DFT results

1. CdP2O6 (C2/c): r²SCAN energy above the convex hull 7 meV/atom, cohesive energy 4.93 eV/atom, density ρ 3.66 g/cc; vs experiment: CdP2O6 (orthorhombic, P212121): density = 3.88 g/cm³ (X-ray diffraction)